Computed values

| crystal | space group | case | theory | nearest-neighbour Ar–Al distance, charge state +2 [Å] | nearest-neighbour Ar–Al distance, charge state 0 [Å] |
|---|---|---|---|---|---|
| cubic ordered In₀.₂₅Al₀.₇₅P | P4̄3m | interstitial Ar atom (Arᵢ), an ordered alloy | r2SCAN | 2.48 | 2.55 |